{"compound": "MnFeCo₃Ni₃", "space_group": "Pmmm, No. 47", "method": "PET-OMat-S (machine-learned potential)", "bulk modulus B_0 [GPa]": 164}
{"compound": "ZrGe2Si3N8", "space_group": "C2", "method": "PBEsol", "bulk modulus B_0 [GPa]": 187}
{"compound": "rock-salt tantalum carbide", "method": "PET-OMat-S (machine-learned potential)", "bulk modulus B_0 [GPa]": 323, "lab value": "bulk modulus 330 GPa"}
{"compound": "Gd₂MnFeSi₂", "space_group": "P4̄m2, No. 115", "method": "SevenNet-l3i5 (machine-learned potential)", "bulk modulus B_0 [GPa]": 98}
{"compound": "CaCdBiF", "space_group": "P4/nmm, No. 129", "method": "PET-MAD-S 1.6 (machine-learned potential)", "bulk modulus B_0 [GPa]": 47}
{"compound": "Ta₂TiN₃", "space_group": "P6̄, No. 174", "method": "PET-OMat-S (machine-learned potential)", "bulk modulus B_0 [GPa]": 261}
{"compound": "Sn₃Zr₃N₈", "space_group": "Imm2, No. 44", "method": "MACE-MPA-0 (machine-learned potential)", "bulk modulus B_0 [GPa]": 147}
{"compound": "Sc4Ir7Co", "space_group": "C2/m", "method": "MACE-MPA-0 (machine-learned potential)", "bulk modulus B_0 [GPa]": 212}
{"compound": "TiMoMn2", "space_group": "Fm-3m", "method": "PBE", "bulk modulus B_0 [GPa]": 230}
{"compound": "magnesium fluoride (MgF₂)", "space_group": "P6₃/mmc, No. 194", "method": "PBEsol", "bulk modulus B_0 [GPa]": 76, "lab value": "MgF2 (rutile, P42/mnm): bulk modulus 99.6 GPa (isothermal, ultrasonic)"}
{"compound": "Li8TiGeO8", "space_group": "Amm2", "method": "SevenNet-0 (machine-learned potential)", "bulk modulus B_0 [GPa]": 78}
{"compound": "ordered CdS₀.₇₅Te₀.₂₅", "space_group": "P3m1, No. 156", "method": "PBEsol", "bulk modulus B_0 [GPa]": 54}
{"compound": "RbRe₂O₆", "space_group": "Fd3̄m, No. 227", "method": "PET-OMat-S (machine-learned potential)", "bulk modulus B_0 [GPa]": 122}
{"compound": "magnesium plumbide (Mg₂Pb)", "space_group": "P3̄m1, No. 164", "method": "EAM (force field)", "remark": "doubtful: it relaxed to a cell whose proportions differ from the given one's by over 8%", "bulk modulus B_0 [GPa]": 38, "lab value": "Mg2Pb (Fm-3m): bulk modulus 38.6 GPa"}
{"compound": "ordered Sc₀.₅In₀.₅N", "space_group": "P3m1, No. 156", "method": "PET-MAD-S 1.6 (machine-learned potential)", "bulk modulus B_0 [GPa]": 196}
{"compound": "CdSiBi₂", "space_group": "P4̄m2, No. 115", "method": "PBE", "bulk modulus B_0 [GPa]": 25}
{"compound": "ordered Sn₁.₅Ge₁.₅N₄", "space_group": "R3, No. 146", "method": "PET-OMat-S (machine-learned potential)", "bulk modulus B_0 [GPa]": 122}
{"compound": "ScSbSe₃", "space_group": "R3m, No. 160", "method": "LDA", "bulk modulus B_0 [GPa]": 43}
{"compound": "gallium nitride (GaN)", "space_group": "P6̄m2, No. 187", "method": "vdW-DF-C09", "remark": "doubtful: it relaxed to a cell whose proportions differ from the given one's by over 8%", "bulk modulus B_0 [GPa]": 109, "lab value": "GaN (hexagonal, P63mc): bulk modulus 188 GPa"}
{"compound": "HfCd₂", "space_group": "Fd3̄m, No. 227", "method": "CHGNet 0.3.0 (machine-learned potential)", "bulk modulus B_0 [GPa]": 136}
{"compound": "Pb₆SnTe₇", "space_group": "R3̄, No. 148", "method": "SevenNet-0 (machine-learned potential)", "bulk modulus B_0 [GPa]": 38}
{"compound": "HfNbN2", "space_group": "P4/mmm", "method": "PBEsol", "bulk modulus B_0 [GPa]": 310}
{"compound": "YAlSi₂O₇", "space_group": "C2, No. 5", "method": "MACE-MPA-0 (machine-learned potential)", "bulk modulus B_0 [GPa]": 155}
{"compound": "Ga₃As₂Bi", "space_group": "I4̄m2, No. 119", "method": "PET-OMAD-S+D3(BJ) (machine-learned potential)", "bulk modulus B_0 [GPa]": 57}